Compound  System  Theory  Remark  Relative site energy versus the average O site (q = +1) [eV]
interstitial hydrogen in low-density amorphous InGaZnO4 (5.53 g/cm³)  averaged over O sites coordinated by 4 In  r2SCAN  a learned potential made the glass; not checked against measurements  0.18